| Formula | Space group | System | Functional | Remark | Result |
|---|---|---|---|---|---|
| cubic Ag3LiCl4 | P-43m, #215 | - | optB88-vdW | - | effective mass of electrons 0.38 m_0 |
| Ge2PBr | - | 2D form, -2% biaxial strain in its plane | DFT-LDA | doubtful | effective mass of electrons 0.87 m_0 |
| monoclinic Zn2MgS3 | Cm, #8 | Imm2 order | DFT-LDA | - | computed band gap 2.47 eV |
| Y3InAlN5 | Cm | - | r2SCAN meta-GGA | - | V/N 13.9 A^3/atom |